Computed values

- gas-phase dissociative ionization e⁻ + Rh(C5Me5) → Rh + C5Me5⁺ + 2 e⁻: ωB97M-V//ωB97X-D3(BJ) (remark: not checked against measurements; a ground state's spin is unsure; an atom's spin-orbit lowering may be too small) thermochemical threshold energy at 0 K 9.90 eV
- gas-phase ion-pair formation e⁻ + MoCp(CO)3 → MoCp(CO)2⁻ + CO⁺ + e⁻: ωB97M-V//ωB97X-D3(BJ) (remark: not checked against measurements) thermochemical threshold energy at 0 K 14.70 eV
- the gas-phase dissociative ionization e⁻ + SnMe(OMe) → SnMe + OCH3⁺ (rearranged) + 2 e⁻: CCSD(T)//ωB97X-D3(BJ) (remark: not checked against measurements) thermochemical threshold energy at 0 K 10.59 eV
- gas-phase dissociative ionization e⁻ + Rh(PMe3) → Rh + PMe3⁺ + 2 e⁻: PBE0-D3(BJ)//ωB97X-D3(BJ) (remark: not checked against measurements; a ground state's spin is unsure; an atom's spin-orbit lowering may be too small) thermochemical threshold energy at 0 K 9.73 eV
- gas-phase ionizing electron–Al(O₂CH)₃ collision yielding Al(O₂CH)₂ + O₂CH⁺ + 2e (fragment ion rearranged): CCSD(T)//ωB97X-D3(BJ) (remark: not checked against measurements) thermochemical threshold energy at 0 K 13.57 eV
- gas-phase dissociative electron attachment e⁻ + SiEtCl → SiCl⁻ + C2H5: B2GP-PLYP-D3(BJ)//ωB97X-D3(BJ) (remark: not checked against measurements) thermochemical threshold energy at 0 K 1.72 eV
- dipolar dissociation (DD) channel e⁻ + NHF → H⁻ + [NF]⁺ + e⁻ (gas phase): B2GP-PLYP-D3(BJ)//ωB97X-D3(BJ) (remark: not checked against measurements) thermochemical threshold energy at 0 K 14.86 eV
- gas-phase dissociative ionization e⁻ + iPr-fmd → (CH3)2CHNCHN + iPr⁺ + 2 e⁻, parent molecule: the neutral radical of the N,N'-diisopropylformamidinato ligand: CCSD(T)//ωB97X-D3(BJ) (remark: not checked against measurements) thermochemical threshold energy at 0 K 10.72 eV